Q: What does HSE06 on r2SCAN geometries give for a Ga atom (neighbours O at 1.88, 1.89 and 1.98 Å; H at 1.55 Å; nearest metal Ga at 3.02 Å; 1.55 Å from the defect) at interstitial H (charge -1; as H on metal; nearest metals Ga at 1.6 Å, Ga at 3.3 Å, Ga at 3.4 Å, Ga at 3.5 Å and Ga at 3.5 Å) in amorphous Ga-Zn oxide (Ga:Zn = 2:1) (remark: such values missed their lab check; a learned potential made the glass; usually not the lowest form at this charge; the sign means little, as η is near 1)?
A: The NQCC C_Q for Ga-71 is 36.6 MHz and the η$_Q$ is 0.91.